{"formula": "C8H12Cl2N4Zn", "sg": "P-1", "xc": "r2SCAN+rVV10", "formation enthalpy [eV atom⁻¹]": -0.24}
{"formula": "Na₃Be₂F₈", "sg": "R3̄m", "xc": "r2SCAN", "formation enthalpy [eV atom⁻¹]": -2.96}
{"formula": "NiPt₁₂Cu₆", "sg": "R3̄", "xc": "r2SCAN", "formation enthalpy [eV atom⁻¹]": -0.12}
{"formula": "K₃LaY₂Se₆", "sg": "C2/m", "xc": "r2SCAN+rVV10", "formation enthalpy [eV atom⁻¹]": -2.07}